DFT results

- amorphous Ga-Zn mixed oxide with a molar Ga-to-Zn ratio of 1:1, O atom (bonded to 1 Ga and 3 Zn; 3.48 Å from the defect) at interstitial H (charge -1; as H on metal; nearest metals Zn at 1.7 Å, Zn at 1.7 Å, Zn at 2.8 Å, Zn at 3.1 Å and Ga at 3.2 Å): r²SCAN (remark: not checked against measurements; a learned potential made the glass; usually not the lowest form at this charge; without the cell's charged background, about 0.2 eV higher per unit of positive charge; with the core hole its sign may differ) initial-state O 1s binding energy relative to the average for oxygen in the defect-free film 0.18 eV, initial-state oxygen 1s core-electron binding energy minus that of the same atom without the defect -0.11 eV
- theta-Al2O3, magnesium–nitrogen complex (Mg_Al–N_O), charge +1, spin 1/2, on the O site with 3 Al at a mean 1.83 Å and the Al site with 6 O at a mean 1.93 Å, about C1 symmetry, nucleus: O with 1 N at 1.38 Å and 2 Al at 1.86 to 2.23 Å, 1.38 Å from the atom with the most spin: DD-PBE0 on HSE06 geometries a_iso(¹⁷O) -26.1 MHz, A_dip(¹⁷O) (A∥ = A_iso + 2A_dip) -35.2 MHz, ¹⁷O quadrupole coupling constant -12.0 MHz, ∫(ρ↑ − ρ↓) dV over the atom's Voronoi cell 0.184 electrons
- HfN in Fm-3m, Os migration by the vacancy mechanism, on Hf's site, paired with a vacancy of Hf: RPBE on r2SCAN geometries (remark: not checked against measurements) vacancy–solute binding energy, positive for attraction -0.10 eV
- rearranged form of amorphous Si3N4 with F and NH, one impact of a neutral 25 eV Ne atom, incident along the normal, aimed at a point 0.1 Å from the highest Si atom, on a line that passes 0.69 Å from F 0.6 Å above the top and 0.10 Å from Si 0.8 Å below the top, slab at 0 K, depths below the host's highest atom, negative above it: r2SCAN molecular dynamics (remark: one trajectory, not a mean; a learned potential made the glass) projectile kinetic energy at 0.8 fs 24.99 eV, projectile kinetic energy at 5 fs 24.80 eV, projectile kinetic energy at 9.3 fs 22.09 eV, projectile kinetic energy at 13.2 fs 11.60 eV, projectile kinetic energy at 15.8 fs 8.28 eV, projectile kinetic energy at 22.7 fs 7.72 eV
- second transition state for cleavage of the Si-N bond in the silicon nitride cluster model SiF3-N(SiH3)2 by aqueous HF2⁻, 6 further explicit waters, etchant at 1 mol/L, associative path; at this point: Si-F forms and H transfer: B3LYP-D4/C-PCM Si–N distance to the leaving group 1.750 angstrom, imaginary frequency magnitude 104 1/cm, internuclear distance of the nascent Si–F bond 2.575 angstrom, ∠(incoming group···central atom–leaving group) 179 deg
- amorphous InGaZnO4 with a low mass density of 5.24 g cm⁻³, O atom (neighbours Ga at 1.75 Å (which has 3 O), Zn at 1.98 Å (5 O), Zn at 2.01 Å (4 O); 3.06 Å from the defect) at an O vacancy (charge +2; the missing O was bonded to 2 Ga and 1 Zn; nearest metals Ga at 2.3 Å, Ga at 2.8 Å, Zn at 3.4 Å and In at 4.0 Å): LAK with a full core hole on r2SCAN geometries (remark: such values missed their lab check; a learned potential made the glass) shift in the O K-edge absorption threshold with respect to the same atom without the defect -2.09 eV, O K-edge NEXAFS centroid shift referenced to the same atom without the defect -0.46 eV
- complex of one oxygen vacancy and 2 hydrogen atoms near the a-La2O3/a-SiO2 interface, distance from interface 1 into the amorphous La2O3: 0.5 Å: HSE (remark: one site in one model) total spin moment in charge state +2 0.00 μB
- rock salt AlN with Mg on 8.33% of the cation sites and Sn on 8.33% of the cation sites, stress-free, one quasi-random Al40Mg4Sn4N48 cell: DFT-LDA (remark: the same calculation in HSE06 missed its lab check) theoretical electronic band gap (counting any defect levels) 3.29 eV
- bulk diffusion of Ar in Rh: RPBE (remark: the same calculation in r2SCAN missed its lab check) migration energy of the substitutional argon–rhodium vacancy complex 2.16 eV
- Pd diffusion in bulk hcp Ru: r²SCAN (remark: this method missed its lab check) migration energy of the substitutional palladium–ruthenium vacancy complex 2.38 eV
- dissociation of adsorbed Si2H6 into 2 adsorbed SiH3 on Mo(321) at a Si precoverage of 5.4 nm⁻², periodic surface cell of 1.11 square nanometres: harmonic transition-state theory on optB88-vdW//rev-vdW-DF2 (remark: the same calculation in rev-vdW-DF2 missed its lab check on clean surfaces' barriers; an adsorbed state may be short-lived; the barrier may be far too high, as the top wasn't joined to the reactant; no saddle, as the path falls straight to the products; further bonds break past the saddle) log10 of the site-normalized backward rate constant in s⁻¹ at unit coverages, 300 °C -2.7
- NiAl in Pm-3m, lanthanum diffusion via vacancies, replacing aluminum, with an aluminum-site vacancy as its partner: PBEsol on r2SCAN geometries (remark: not checked against measurements; the host rearranges differently round the pair and the lone vacancy) vacancy–solute binding energy, positive for attraction 1.69 eV
- substitutional P at the S site in a freestanding 2H-WS2 monolayer under a tensile biaxial strain of 2%: dielectric-dependent range-separated hybrid r2SCAN (remark: a charge is only barely stable) lowest-energy charge state for a mid-gap Fermi level -1 e, highest stable charge state 1 e, lower end of the range of stable charges -1 e
- α-quartz SiO2 in P3221, Mg on Si's site next to interstitial Cu, charge +2, spin 3/2, about C1 symmetry, nucleus: Mg with 4 O at 1.91 to 1.95 Å, part of the defect, 1.95 Å from the atom with the most spin: DD-PBE0 on HSE06 geometries (remark: the sign means little, as η is near 1) ²⁵Mg nuclear quadrupole coupling constant -7.44 MHz
- fcc Cu Σ5(310)[001] STGB (F on a host site at the boundary), coverage of 1 F per 0.20 nm² of grain boundary, strained in tension perpendicular to the boundary at 0 K without Poisson contraction, 40-site bicrystal supercell with a smallest lateral dimension of 3.6 Å and boundaries separated by 12 Å: r²SCAN (remark: not checked against measurements) relative change in ideal tensile strength σ_max from the clean-boundary value -26.4 %
- aqueous-phase Si–O bond cleavage by H2O in a Si(CH3)(OH)2-OH cluster model of low-k organosilicate glass, microsolvated by 3 additional waters, in pure water, associative channel: LC-ωPBE-D3(BJ)/SMD//B3LYP-D4 (remark: this method missed its lab check) free energy of the pre-reaction complex with respect to the isolated reactants at 25 °C 15.3 kJ mol⁻¹, relative Gibbs energy of the intermediate adduct (25 °C, separated reactants taken as zero) 116.1 kJ mol⁻¹, ΔGPC relative to isolated reactants (T = 25 °C) 14.8 kJ mol⁻¹